DFT results

Bi2 U1 (space group P4/nmm) by LDA (remark: not the ground state) → net magnetic moment 0.65 μB/atom
C2 Cu1 Zr4 (space group Cmcm) by PBEsol → density of states within about 0.4 eV of the Fermi level 0.627 states/eV per atom
orthorhombic MgSiN2, Ir_Mg center, 1-in-8 replacement by r2SCAN → calculated widest gap near the Fermi level 1.147 eV, calculated gap between filled and empty levels 1.147 eV; vs lab value: undoped MgSiN2 (Pna21): band gap = 5.6 eV (X-ray emission and absorption)
NiAuCu2Zn4 (space group R-3m), neutral Au-on-Ni antisite, 32-atom cell, from the pure elements by PBEsol → formation energy 0.06 eV
In6 La1 Mg2 Pr1 Pt2 (space group Pmm2) by MACE-MPA-0 (machine-learned potential) → transverse speed of sound in a polycrystal 1.845 km/s, elastic Debye temperature 214.5 K
rutile-type CaCl2 by HSE06 → lattice constant a 6.429 Å, lattice constant c 4.189 Å, density 2.129 g/cm³, mean distance to the nearest neighbour 2.751 Å, shortest distance between two atoms 2.751 Å; vs lab value: CaCl2 (Pnnm): density = 2.15 g/cm³ (given as specific gravity)
CaPtGa2, (010) film, about 10 Å thick, with Sr for the outermost Ca by PBEsol+SOC → density of states within about 0.2 eV of the Fermi level 0.499 states/eV per atom
Co1 Ga1 Mn2 (space group F-43m), Ti_Co center, 1-in-8 replacement by r2SCAN (remark: doubtful) → density of states within about 0.4 eV of the Fermi level 0.563 states/eV per atom, spin polarisation near the Fermi level -16.96 %, net spin moment of the cell 60.18 μB, largest spin moment on one atom 3.648 μB